With r²SCAN, we obtain for D022 Ni3V a superconducting critical temperature Tc at μ* = 0.10 of 0.00 K and a superconducting critical temperature Tc at μ* = 0.16 of 0.00 K.
With PBEsol+SOC, we obtain for tetragonal Ir4Nb3Ti [P4/mmm, tetragonal] a superconducting critical temperature Tc at μ* = 0.10 of 7.2 K and a superconducting critical temperature Tc at μ* = 0.16 of 4.7 K.